Simulation summary

Pentakis(dimethylamido)tantalum adsorbed on amorphous HfO2 with 6.7×10¹⁴ OH/cm² (1.19 nm² cell) was studied in HSE06-D3(BJ)//r²SCAN+rVV10 (remark: not checked against measurements; a lower, reacted state exists; one patch of a glass that a learned potential made), where its energy of molecular adsorption, with negative values meaning bound equals -1.42 eV. The reaction NH2* + BuCCH → C6H9* + NH3 (BuCCH = 1-hexyne) on a-Si3N4 with 4.3 NH2/nm² and 4.3 NH/nm² (1.16 nm² cell) was studied in r²SCAN+rVV10 (remark: not checked against measurements; its edge-sharing tetrahedra may be unusually reactive; one patch of a glass that a learned potential made; the slab has a lower form), where its adsorbed-product state energy with respect to the isolated reactants equals -0.35 eV, its reaction energy to the fully separated products, referenced to the separated reactants equals 0.01 eV and its desorption energy of the gaseous by-product equals 0.36 eV. Within HSE06, an adatom of Cu on free-standing monolayer 2H-MoS2 (remark: such values missed their lab check) is found to have a trap level Et − Ev (+/0) of 1.57 eV, a trap depth Ec − Et (+/0) of 0.65 eV and a (+1/0) charge transition level relative to the vacuum level of -4.80 eV. Within r²SCAN+rVV10, tricarbonyl(trimethylenemethane)ruthenium adsorbed on a full inhibitor layer of acetic acid (bound by AcOH + OH* → C2H3O2* + H2O; 5.6 per nm²), less one molecule per cell, on Cu2O(100) with 5.6 bridging OH/nm² (model of native copper oxide) (1.43 nm² cell) is found to have a d(O_ads–Cu_surf), shortest of 2.96 Å, a Ru height of the precursor above the pristine layer's top heavy atom of 1.5 Å and a sum of the Bader net atomic charges over the adsorbed molecule of -0.02 e.